Simulation summary

| Formula | Symmetry | Functional | Colour parameter L* | a* (CIELAB colour) | CIELAB b* | CIE 1976 a,b chroma |
|---|---|---|---|---|---|---|
| tetragonal Sr2Pd3CuGe4 | P-4m2, no. 115 | r²SCAN | 72 | 13 | 7 | 14 |